Na2MnGaF7 [P3121] was studied in r2SCAN+U, where its energy above the convex hull equals 15 meV atom⁻¹ and its calculated density equals 3.56 g/cm^3.
Rb2Zn3O4 [C2/c] was studied in r2SCAN shifted to the HSE06 gap, where its static refractive index n(0) equals 1.83, its high-frequency dielectric constant equals 3.35, its optical constant n at 589 nm equals 1.88, its Δn (long-wavelength limit) equals 0.017, its double refraction for 589 nm light equals 0.019 and its Abbe number (νd) equals 19.
SrPt3Ga6 [P21/m] was studied in r²SCAN, where its orbital-resolved DOS at EF for Sr 4d (eV⁻¹ per Sr atom) equals 0.45, its orbital-resolved DOS at EF for Pt 5d (eV⁻¹ per Pt atom) equals 0.23, its orbital-resolved DOS at EF for Ga 4s (eV⁻¹ per Ga atom) equals 0.055 and its orbital-resolved DOS at EF for Ga 4p (eV⁻¹ per Ga atom) equals 0.39.
YMnS3 [Pnma] was studied in r²SCAN, where its net spin moment equals 0.0 μB/atom.